Simulation summary

C8H6N2O2Se4 (P-1) was studied in BEEF-vdW (remark: doubtful), where its hole mass (harmonic mean over directions) equals 0.852 m_e. Within vdW-DF2, TlNbO4 (P2/c) (remark: doubtful) is found to have a hole mass (harmonic mean over directions) of 1.660 m_e. PbCdSeTe (P3m1) was studied in DFT-PBEsol, where its hole mass (harmonic mean over directions) equals 0.369 m_e. Within rev-vdW-DF2, ordered AlSe0.5S0.5 (P21/m) (in the Ga2SeS lattice) is found to have a hole mass (harmonic mean over directions) of 0.476 m_e, a shear modulus (Hill average) of 20.35 GPa, a Young's modulus (Hill average) of 51.04 GPa and a Poisson's ratio (Hill average) of 0.254. Within r2SCAN+D3(BJ), ordered WS0.75Se1.25 (Pm) is found to have a hole mass (harmonic mean over directions) of 0.746 m_e. CdTe (P42/mnm) was studied in DFT-r2SCAN, where its hole mass (harmonic mean over directions) equals 0.306 m_e. In the lab, CdTe (zincblende, F-43m) shows a hole mass of 0.66 m_e (77 K). ordered In0.4Al0.6N (C2/m) (ε_biax = +2% in the (001) plane) was studied in DFT-r2SCAN, where its hole mass (harmonic mean over directions) equals 0.601 m_e, its energy relative to the unstrained cell equals 9.535 meV/atom and its mean in-plane stress, positive in tension equals 7.493 GPa. Within SCAN, GaBN2 (P-4m2) (-1% uniaxial strain parallel to [110]) (remark: doubtful: the result may have an error that comes from the set-up or the analysis) is found to have a hole mass (harmonic mean over directions) of 0.578 m_e. Within DFT (LDA), RbCaCO3F (P-6m2) (remark: doubtful) is found to have a hole mass (harmonic mean over directions) of 1.441 m_e. Within rev-vdW-DF2, CdGeAl2O5 (P3m1) (remark: doubtful) is found to have a hole mass (harmonic mean over directions) of 1.792 m_e. Within DFT-PBEsol, Ca4H6BrCl (C2/m) (-3% uniaxial strain along [010]) is found to have a hole mass (harmonic mean over directions) of 0.206 m_e, an energy relative to the unstrained cell of 3.431 meV/atom and a uniaxial stress, positive in tension of -2.377 GPa. Within DFT (LDA), GaNF (C2/m) is found to have a hole mass (harmonic mean over directions) of 1.735 m_e. C3H9ClGe (P21/m) (P = 4 GPa) was studied in rVV10, where its hole mass (harmonic mean over directions) equals 1.350 m_e. Within DFT (LDA), C20H8S2 (P21/c) (P = 1.5 GPa) (remark: doubtful) is found to have a hole mass (harmonic mean over directions) of 3.393 m_e. Within r2SCAN+rVV10, C8H8OSe2 (P-1) is found to have a hole mass (harmonic mean over directions) of 2.167 m_e. PbSnSe2 (P-1) was studied in DFT (LDA), where its hole mass (harmonic mean over directions) equals 0.173 m_e. Sr6TeS4Se (C2/m) (at 2 GPa) was studied in SCAN, where its hole mass (harmonic mean over directions) equals 0.523 m_e. GaIn3AlN5 (Imm2) was studied in mTASK, where its hole mass (harmonic mean over directions) equals 0.323 m_e. Pb2Sn6Se7S (Cm) (ε_biax = +2% in the (010) plane) was studied in mBJ, where its hole mass (harmonic mean over directions) equals 0.273 m_e. Al8As3Sb5 (R3m) (at 2 GPa) was studied in DFT-PBEsol, where its hole mass (harmonic mean over directions) equals 0.261 m_e. K2S5 (C2/m) was studied in HLE17 (remark: doubtful), where its hole mass (harmonic mean over directions) equals 0.803 m_e. YGaN2 (C2/m) (in the YInN2 lattice) was studied in DFT-PBEsol, where its hole mass (harmonic mean over directions) equals 0.321 m_e. InGaZnO4 (R3m) ((11-20) in-plane biaxial strain of +3%, no out-of-plane cell relaxation) was studied in GAM, where its hole mass (harmonic mean over directions) equals 1.125 m_e, its energy relative to the unstrained cell equals 19.82 meV/atom and its mean in-plane stress, positive in tension equals 8.598 GPa. Within DFT (LDA), LiTaRhTl (F-43m) is found to have a hole mass (harmonic mean over directions) of 0.380 m_e.